Simulation summary

- amorphous In-Ga-Zn oxide (In:Ga:Zn = 5:1:3), O atom (bonded to 4 In; 2.89 Å from the defect) at an O vacancy holding one H (charge +1; as H on metal; the missing O was bonded to 2 In and 1 Zn; nearest metals In at 2.1 Å, In at 2.1 Å, Zn at 2.2 Å, In at 3.2 Å and Zn at 3.2 Å): r2SCAN (remark: such values missed their lab check; a learned potential made the glass) quadrupole coupling C_Q of ¹⁷O -2.57 MHz, field-gradient asymmetry η 0.86
- clean α-Al2O3(0001) surface, C atom (bonded to H and 2 C) of intact adsorbed acetylacetone (enol), surface coverage 0.73 nm⁻²: r2SCAN ΔSCF on r2SCAN+rVV10 geometries (remark: not checked against measurements; at best metastable, as a reacted form is lower) initial-state part of the C 1s shift (relative to C bonded to H and 2 C in gaseous Hacac) 1.53 eV
- e + AlBrI2 → I + AlBrI+ + 2e (dissociative ionization, gas phase): r2SCAN-D4//ωB97X-D3(BJ) (remark: not checked against measurements) thermochemical threshold energy at 0 K 10.75 eV
- EtOH adsorbed on bare bixbyite Y2O3(111), coverage 0.52 per nm², reacted: split into C2H5O (on Y) and H (on O), 1 O-H bond opened: rev-vdW-DF2//r2SCAN+rVV10 (remark: other products may be lower) reactive adsorption energy from the gas (negative if exothermic) -2.34 eV
- amorphous In-Ga-Zn oxide (In:Ga:Zn = 5:1:6), In atom (with a share of the trapped electrons; neighbours O at 2.10, 2.12 and 2.15 Å; nearest metal Zn at 2.91 Å; 3.0 Å from the defect) at interstitial H (charge -1; as a hydroxyl; nearest metals In at 2.5 Å, In at 2.6 Å, Zn at 2.6 Å, Zn at 2.7 Å and In at 2.9 Å): r2SCAN (remark: such values missed their lab check, which had only other elements; a learned potential made the glass; it may ionize in a larger cell; metals trap two of the electrons, and in HSE06 such forms are almost never as stable as charge +1; includes a lasting rearrangement of the glass) quadrupole coupling C_Q of ¹¹⁵In 307 MHz, field-gradient asymmetry η 0.28
- H–Si(111) (one H on each surface Si), ordered monolayer of the alkyne C14H26 (Si-H* + R-C≡CH → Si-CH=CHR*, R = dodecyl): r2SCAN+rVV10 on rev-vdW-DF2 geometries (remark: this kind of calculation missed its lab check) packing density with the lowest energy per molecule (out of 3.13, 3.91 and 5.21) 3.91 molecules/nm²
- Ru_4 cluster on the clean NiAl(110) surface, lowest-lying isomer found, unreacted with the support: r2SCAN+rVV10 (remark: this method missed its lab check) binding energy per atom against isolated adatoms (positive if bound) 0.61 eV, energy to detach one atom as an isolated adatom 1.58 eV, energy per atom relative to the bulk metal 1.52 eV, binding energy per atom against free atoms (positive if bound) 5.15 eV, energy to split into adsorbed clusters of 2 and 2 atoms 1.88 eV
- ordered Hf0.5Zr0.5O2 (Pc, no. 7), Vac_O-Vac_O, polar orthorhombic phase, Hf and Zr in alternate (001) planes, charge +1, spin 1/2, on the O site with 1 Hf and 2 Zr at a mean 2.11 Å and the O site with 2 Hf and 2 Zr at a mean 2.19 Å, about C1 symmetry, nucleus: Hf with 7 O at 2.04 to 2.26 Å, 6.5 Å from the atom with the most spin: PBEsol on HSE06 geometries net spin on the atom (in its Voronoi cell) 0.005 electrons
- gas-phase dissociative electron attachment e⁻ + YCl3(OMe2) → YCl3⁻ + Me2O: r2SCAN-D4//ωB97X-D3(BJ) (remark: not checked against measurements) thermochemical threshold energy at 0 K -0.20 eV
- bare (0001) β-Si3N4, surface Si atom (bonded to 3 N, and to O of the adsorbate; 1.6 Å below the adsorbate-free surface's top heavy atom) beside adsorbed atomic O, surface coverage 0.67 nm⁻²: HSE06 ΔSCF on r2SCAN+rVV10 geometries (remark: its lab check passed, but had no case like this; the surface is metastable, as it has a lower form; a bond of the surface opens) core-level Si 2p3/2 binding energy (from the vacuum level of the adsorbate-free surface, calibrated to one measured line) 107.51 eV, core-level Si 2p3/2 binding-energy shift (relative to the substrate's own line) 0.69 eV
- an adatom of Al on free-standing monolayer 2H-WS2: HSE06 (remark: a shallow level, mostly set by the cell's size; depends on the cell's size; such values missed their lab check) transition level above valence band (+1/0) 1.84 eV, transition level below conduction band (+1/0) 0.52 eV, transition level relative to the vacuum level (+1/0) -4.27 eV
- one silicon atom incorporated on the tantalum sublattice of Al3Ta at 4.0 Å below the aluminum-terminated (110) face, off-site relaxation of Si: rev-vdW-DF2 (remark: this method missed its lab check on pure metals) substitution energy (Si taken from solid Si, Ta returned to solid Ta) 2.22 eV
- heavily doped Ge (Fd-3m) with Al substituting for 0.781% of the host atoms (3.4×10²⁰ cm⁻³), neutral dopants in a periodic supercell, undoped r2SCAN lattice parameters, without SOC, CBM taken at L: r2SCAN (remark: the same calculation in HSE06 missed its lab check) rise of the absorption edge 0.405 eV, optical effective mass of the holes 0.270 m_e, unscreened plasma energy 1.32 eV
- amorphous InGaZnO4, In atom (neighbours O at 2.05, 2.09, 2.24 and 2.34 Å; H at 1.75 Å; nearest metal In at 3.17 Å; 1.75 Å from the defect) at an O vacancy holding two H (charge 0; as two H on metals; the missing O was bonded to 2 In and 1 Zn; nearest metals In at 2.0 Å, In at 2.4 Å, Zn at 3.2 Å, Ga at 3.3 Å and Ga at 3.6 Å): r2SCAN (remark: not checked against measurements; a learned potential made the glass; with the core hole its sign may differ) initial-state In 1s binding-energy shift (relative to its element's mean in the defect-free film) 0.34 eV, initial-state In 1s binding-energy shift (relative to the same atom without the defect) 0.47 eV
- Mg-doped layered hexagonal ZnO (66.7% of cation sites, layers held flat), σ = 0, single SQS configuration, Mg32Zn16O48: r2SCAN (remark: not checked against measurements) lattice constant a 3.471 Å, lattice constant c 4.251 Å
- bare (111) surface of Cu2O, ordered monolayer of the thiol C7H8S (R-SH → RS* + H*, R = benzyl, H* on a surface anion), 4.84 molecules per square nanometre, with 3 in the computational cell: rev-vdW-DF2 (remark: this kind of calculation missed its lab check; a non-stoichiometric surface may be more stable; the molecules pull a cation off the surface, and may etch it) monolayer thickness (from the uncoated surface's top atom to the molecules', not counting H) 6.8 Å
- amorphous phase of In-Ga-Zn-O with 1:3:6 cation stoichiometry, Zn atom (neighbours O at 1.95, 1.97, 2.03 and 2.12 Å; H at 2.11 Å; nearest metal Zn at 2.91 Å; 2.11 Å from the defect) at interstitial H (charge 0; as H on metal; nearest metals Zn at 1.8 Å, Zn at 1.8 Å, Zn at 2.1 Å, Zn at 2.4 Å and Ga at 3.0 Å): LAK on r2SCAN geometries (remark: a learned potential made the glass; the structure isn't a minimum in HSE06; this form is never the stable one in HSE06) net s spin on the atom (in its PAW sphere) -0.002 electrons, net p spin on the atom (in its PAW sphere) -0.001 electrons, net d spin on the atom (in its PAW sphere) 0.012 electrons
- InP, Mo_In: HSE06 zero phonon line (hole capture at charge 0) 1.01 eV, relaxation energy (hole capture at charge 0) 0.13 eV, emission peak if radiative (hole capture at charge 0) 0.88 eV, emission width at 300 K (hole capture at charge 0) 0.19 eV
- amorphous phase of In-Ga-Zn-O with 1:2:1 cation stoichiometry, O atom (neighbours Ga at 1.85 Å (which has 3 O), Ga at 1.91 Å (4 O), Ga at 2.04 Å (5 O); 2.05 Å from the defect) at an O vacancy holding one H (charge 0; as H on metal; the missing O was bonded to 2 Ga and 1 Zn; nearest metals Ga at 1.6 Å, Zn at 2.1 Å, Ga at 2.3 Å, Ga at 3.1 Å and Zn at 3.1 Å): LAK on r2SCAN geometries (remark: a learned potential made the glass; this form is never the stable one in HSE06) net s spin on the atom (in its PAW sphere) 0.004 electrons, net p spin on the atom (in its PAW sphere) 0.045 electrons
- hydroxylated (101) surface of α-cristobalite SiO2, 4.9 OH nm⁻², all single silanols, reaction O-AlMe(OiPr)* + H2O + H2O → O-Al(OH)(OiPr)* + CH4 + H2O (co-reactant's ligand exchange; following O-H* + AlMe2(OiPr) → O-AlMe(OiPr)* + CH4; the grafted Al is bonded to one O and one OH of the surface), 1.63 nm² surface cell: ωB97M-V//r2SCAN+rVV10 with a CCSD(T) cluster correction (remark: not checked against measurements) co-adsorption energy of both molecules before reaction (negative if bound) -1.49 eV, reaction energy (from the separated reactants to the separated products) -1.38 eV, reaction energy (from the separated reactants to the adsorbed products, before desorption) -2.09 eV, desorption energy of both gaseous products 0.71 eV
- clean (110) surface of RuAl, surface Ru atom (bonded to 6 Al and 4 Ru, and to Cl and W of the adsorbate; 0.2 Å above the adsorbate-free surface's top heavy atom; one of 2 alike) beside reacted WOCl4 (split into Cl3OW (on Al and Ru) and Cl (on Al and Ru)), surface coverage 1.00 nm⁻²: r2SCAN ΔSCF on r2SCAN+rVV10 geometries (remark: its lab check passed, but had no case like this; its calibration, in a metal, may not carry over; other products may be lower) core-level Ru 3d5/2 binding energy (from the Fermi level, calibrated to one measured line) 279.17 eV
- one added water molecule (whole or as two hydroxyls) in amorphous In-Zn oxide (In:Zn = 5:1), charge 0, as two hydroxyls, with O bonded to In at 2.17 Å, In at 2.30 Å, In at 2.34 Å, and O bonded to In at 2.17 Å, In at 2.32 Å, In at 2.58 Å: r2SCAN (remark: a learned potential made the glass) highest harmonic wavenumber of the defect's atoms, with the host held 3641 cm-1, mean Bader charge of that O -1.29 e
- FSG dielectric (SiOF) with [F] = 7 at.% (Si36F8O68), reaction Si-F + H2O → Si-OH + HF of one molecule with one Si-F bond, for the bond with the lowest-energy transition state found: r2SCAN+rVV10 (remark: barely checked against measurements; the glass is a bond-switching model; probably about 0.2 eV too low, to judge by coupled cluster on molecules) activation barrier (from the molecule's lowest state beside the bond) 0.38 eV
- ordered Ge0.25Si0.75 (P-4m2, no. 115), Y_Ge, ordered alloy: r2SCAN with HSE06 band edges (remark: a further charge may be stable; this method missed its lab check) highest stable charge 0.00 e, lowest stable charge -1 e